HfW3C2 in P63/mmc, +1% biaxial strain in the (0001) plane / PET-OMAD-S (machine-learned potential) / atomic volume 13.3 Å³/atom